DFT results

[rev-vdW-DF2] wurtzite ZnO, clean (10-10) surface, ordered monolayer of the sulfonic acid C10H5F17O3S (R-SO3H → RSO3* + H*, R = 1H,1H,2H,2H-perfluorodecyl, H* on a surface anion), 1.99 × 10¹⁴ molecules/cm², 1 per cell (remark: this kind of calculation missed its lab check; such changes were mostly too negative): surface-dipole contribution to the work function change on coating (vacuum-level step, no band bending) = 0.81 eV
[optB88-vdW on rev-vdW-DF2 geometries] clean TiO2 anatase (101), ordered monolayer of the carboxylic acid C7HF5O2 (R-COOH → RCOO* + H*, R = pentafluorophenyl, H* on a surface anion), 3.45 × 10¹⁴ molecules/cm², 2 per cell (remark: this kind of calculation missed its lab check; such changes were mostly too negative): surface-dipole contribution to the work function change on coating (vacuum-level step, no band bending) = 0.00 eV